Within DFT-PBEsol, Ru3Si2Y (P6/mmm) (ε_biax = +3% in the (10-10) plane, all other strains zero) is found to have a strain energy of 38.24 meV per atom and a mean in-plane normal stress in the tension-positive convention of 12.28 GPa.

Within DFT-PBEsol, ordered Ga0.5Al0.5Sb (R3m) (ε_biax = +2.4% in the (0001) plane) is found to have a strain energy of 11.08 meV per atom and a mean in-plane normal stress in the tension-positive convention of 2.506 GPa.

ordered Cd0.5Hg0.5O (P4/mmm) (ε_biax = +3% in the (001) plane) was studied in PET-OMat-S (machine-learned potential), where its strain energy equals 7.030 meV per atom and its mean in-plane normal stress in the tension-positive convention equals 2.391 GPa.

Within DFT (LDA), wurtzite SiGe (P63mc) (-2.4% uniaxial strain along [0001]) is found to have a strain energy of 7.571 meV per atom and a longitudinal stress in uniaxial tension (+) or compression (−) of -4.969 GPa.

AlCdInO4 (R3m) (ε_biax = -0.75% in the (0001) plane) was studied in SevenNet-l3i5 (machine-learned potential), where its strain energy equals 0.979 meV per atom and its mean in-plane normal stress in the tension-positive convention equals -1.666 GPa.

Within DFT-r2SCAN, Al4CuRu (P4/mmm) (ε_biax = +2% in the (001) plane, all other strains zero) (remark: doubtful) is found to have a strain energy of 9.607 meV per atom.

A free-standing 2D crystal of Cl4CuFe (biaxially strained in plane by -0.5%) was studied in SevenNet-l3i5 (machine-learned potential), where its strain energy equals 0.228 meV per atom and its average in-plane stress (tensile positive) equals -0.197 N/m.

Cd2SeTe2Zn (P3m1) (ε_biax = -0.75% in the (0001) plane) was studied in PET-OMAD-S (machine-learned potential), where its strain energy equals 0.866 meV per atom and its mean in-plane normal stress in the tension-positive convention equals -0.617 GPa.